First-principles data

crystal, system, method, remark, result
a-GaZnO (Ga:Zn = 2:1), "Ga atom (bonded to 4 O; 3.52 Å from the defect) at an O vacancy holding one H (charge +1; as H on metal; the missing O was bonded to 2 Ga and 1 Zn; nearest metals Ga at 1.8 Å, Zn at 2.0 Å, Ga at 2.5 Å, Zn at 3.1 Å and Ga at 3.3 Å)", r²SCAN, "not checked against measurements; a learned potential made the glass; without the cell's charged background, about 0.2 eV higher per unit of positive charge; with the core hole its sign may differ", initial-state Ga 1s binding-energy shift (relative to its element's mean in the defect-free film) -0.39 eV; initial-state Ga 1s binding-energy shift (relative to the same atom without the defect) 0.06 eV
4-atom Mo cluster on the TiN(111) surface terminated with a monolayer of F substituting for the next N layer, "lowest-energy geometry found, no chemical reaction with the support", r2SCAN+rVV10, "this method missed its lab check; a larger cell may hold a lower, longer shape; rests on an intact structure that is metastable against reacting with the surface; an idealized termination", binding energy per atom against isolated adatoms (positive if bound) 2.06 eV; energy to detach one atom as an isolated adatom 3.37 eV; energy per atom relative to the bulk metal 3.73 eV; binding energy per atom against free atoms (positive if bound) 2.25 eV; energy to split into adsorbed clusters of 2 and 2 atoms 3.05 eV